Computed values

## Ga2AlN3 (space group #36)
r²SCAN results
formation energy: -0.97 eV per atom

## Sc2ReSi2 (space group #127)
r²SCAN results
formation energy: -0.76 eV per atom